r2SCAN molecular dynamics gives the recoil ejection of O from the surface of amorphous HfO2 with no surface termination (single trajectory, O bonded to 4 Hf atoms of the slab and 2.20 Å lower than the highest atom, given 11.48 eV of kinetic energy along the outward normal, 1.19 nm² supercell, T = 0 K) (remark: a learned potential made the glass) an increase in potential energy at t = 4.64 fs of 0.83 eV, an increase in potential energy at t = 9.56 fs of 2.58 eV, an increase in potential energy at t = 14.14 fs of 4.46 eV, an increase in potential energy at t = 20.7 fs of 6.68 eV, an increase in potential energy at t = 28.84 fs of 7.96 eV and an increase in potential energy at t = 36.77 fs of 8.72 eV.